DFT results

* grain-boundary diffusion of Mg along the (10-12)[1-210] symmetric tilt boundary of hcp Ru: DFT (PBEsol) (remark: the same calculation in r2SCAN missed its lab check; may depend on the cell's width) migration barrier of the Mg interstitial or interstitialcy (along [10-1-1]) 3.01 eV